Compound  Symmetry  Theory  Calculated energy gap [eV]
Ca2Mg2HfScGe4  Amm2  DFT-PBE  0.00